First-principles data

With PBE, we obtain for NaHZnP2O7 in P-1, No. 2 (uniaxial strain ∥ [100]: +3%) a longest Na bond length in the first coordination shell of 2.828 Å and a mean strain normal to the load axis of -0.927 %. With PBE, we obtain for NaGaSi2O6 clinopyroxene (uniaxial strain ∥ [100]: +0.75%) a longest Na bond length in the first coordination shell of 2.449 Å and a mean strain normal to the load axis of -0.155 %.